{"formula": "amorphous oxide with a metal composition of In:Ga:Zn = 1:1:2", "case": "O atom (bonded to 2 In and 2 Zn; 2.89 Å from the defect) at an O vacancy holding two H (charge 0; as two H on metals; the missing O was bonded to 2 In and 2 Zn; nearest metals Zn at 1.8 Å, In at 2.2 Å, In at 2.4 Å, Zn at 2.6 Å and Ga at 3.3 Å)", "xc": "LAK on r²SCAN geometries", "remark": "such values missed their lab check; a learned potential made the glass", "¹⁷O quadrupolar coupling constant C_Q [MHz]": 1.74}
{"formula": "Al₂O₃ on In₀.₅Ga₀.₅As(001) with As termination", "case": "As atom (bonded to 1 H at 1.53 Å, 2 Ga at 2.49 to 2.50 Å and 1 In at 2.66 Å; bonded to the added H; 9.7 Å into the In0.5Ga0.5As from the other interface) at interstitial H (charge +1; 9.0 Å into the In0.5Ga0.5As from the interface) in a stack", "xc": "PBEsol ΔSCF on HSE06 geometries", "remark": "atoms' shifts narrowly missed their lab check; one small model of the interface; the alloy is an ordered stand-in", "As 3d CLS vs. the same atom with the defect absent [eV]": 0.72, "As 3d binding-energy shift excluding final-state screening, vs. the same atom with no defect [eV]": 0.61, "final-state (screening) contribution to the As 3d binding energy shift relative to the same atom in the defect-free structure [eV]": 0.11}